Simulation summary

When a neutral native N interstitial (N_i) in ordered W0.5Mo1.5N [P-4m2] (24-atom supercell, referenced to the pure elements) is calculated with PET-OMAD-S (machine-learned potential), the formation energy E_f is -0.89 eV.
When a neutral S vacancy (V_S) (site 2 of 2) in ZrPt2S2Te4 [P3m1] (36-atom supercell) is calculated with r2SCAN+rVV10, the average outward displacement of the defect's nearest neighbors is 0.052 angstrom and the maximum atomic displacement in the host lattice is 0.394 angstrom.
When RuNiPt4 [Amm2] is calculated with DFT-r2SCAN, the DOS near E_F (about ±0.4 eV) is 1.010 states/eV per atom, the spin polarisation of the electronic states near the Fermi level is -8.54 % and the maximum site-projected spin moment is 1.413 μB.
When CsRb3Tl2Cl10 [Pmm2] is calculated with DFT-r2SCAN, the calculated energy gap is 2.45 eV.
We ran HSE03 on CoRh2S4 [Fd-3m] and found that its DOS near E_F (about ±0.4 eV) is 0.535 states/eV per atom.
When the (110) face of Rb4HfTe4 [I-42m] (15.7-Å-thick slab) is calculated with N12 (remark: doubtful: it includes the strain energy of another functional's geometry), the surface energy is 0.15 J m-2.
We ran HSEsol on the (110) face of Sb2OS2 [Cmc2_1] (3.7-Å-thick slab) and found that its calculated energy gap is 2.25 eV.
When CdO [Fm-3m] is calculated with BLYP, the DOS near E_F (about ±0.4 eV) is 0.276 states/eV per atom.
We ran DFT-r2SCAN on a Cu dopant on an Au site (Cu_Au) in CoAuSn2 [P-3m1] (doped with 16.7% copper) and found that its lattice parameter a is 4.081 angstrom, its cell parameter along the c axis is 5.276 angstrom, its doped-site bond distance d_avg, averaged over the 8 nearest neighbours is 2.713 angstrom and its atomic volume change ΔΩ/Ω_0 is -1.242 %.
We ran HSE03 on the (10-10) surface of FePt5 [P-62m] (8.2 Å film) and found that its WF is 5.11 eV.
When the (110) surface of BaSn2O3 [C2/c] (10.0 Å film) is calculated with DFT-HSE06, the ionization potential is 4.35 eV.
When Pt2Co2SiGe [P4mm] is calculated with r2SCAN+rVV10, the DOS near E_F (about ±0.4 eV) is 0.558 states/eV per atom, the spin polarisation of the electronic states near the Fermi level is -66.73 % and the maximum site-projected spin moment is 0.983 μB.